Calculated properties

According to r2SCAN with hybrid band edges, a-Sc0.6Zr0.4O1.7 on a Si substrate (remark: a learned potential made the glass; this method failed its lab check) has an electron barrier of 1.324 eV and a hole barrier of 3.195 eV.
At the r2SCAN+rVV10 with HSE06 band edges level, the Pt3Sn(111)/anatase-type TiO2(001) interface shows an electron barrier of 0.54 eV.
According to r2SCAN, the Pb/diamond(110) interface has an interface energy of 4.30 J/m².
According to r2SCAN+rVV10, Bi(0001) [R-3m] on an In6WO12(0001) [R-3] substrate (remark: this method failed a lab check: work of separation) has a work of separation of 0.41 J/m².
According to r2SCAN+rVV10, Fd-3m MgAl2O4(110) on P-4m2 InGaSb2(100) [zincblende (110)] has a work of separation of 0.56 J/m², a shortest distance across of 2.14 Å and an interface dipole of 0.11 eV.
According to r2SCAN+rVV10, TaN(10-10) [P-6m2] on a GeO2(100) [P42/mnm] substrate has a shortest distance across of 2.05 Å and an interface dipole of -1.26 eV.
According to r2SCAN+rVV10, Os(0001)/monolayer BiOI has a unrelaxed work of separation of 0.642 J/m², a spacing of 2.693 Å, a work function of the contact of 5.430 eV and a change of vacuum level on adding the sheet of -1.167 eV.
At the r2SCAN+rVV10 level, BaO(100) [Fm-3m] on a BaCu2O2(001) [I41/amd] substrate shows a work of separation of 1.61 J/m², a shortest distance across of 1.88 Å and an interface dipole of -0.91 eV.
At the r2SCAN+rVV10 level, Td-WTe2/monolayer WSSe (S side down) shows a unrelaxed work of separation of 0.272 J/m², a spacing of 3.416 Å, a work function of the contact of 4.488 eV and a change of vacuum level on adding the sheet of -0.588 eV.
At the r2SCAN level, crystalline Cu3Ni on a-Al2O3, with 4.5 interfacial O atoms per nm² (remark: a learned potential made the glass; this method failed its lab check) shows an effective work function of 6.242 eV.
According to r2SCAN+rVV10 with HSE06 band edges, the TiP2S6(100) [Fdd2]/AlP(100) [F-43m] heterojunction has a valence offset (film less substrate) of -0.80 eV and a conduction offset (film less substrate) of -0.74 eV.
According to r2SCAN with HSE06 band edges, the ZrIr3/GaSb(001) interface (remark: this method failed its lab check) has an electron barrier of 0.51 eV and a hole barrier of 0.03 eV.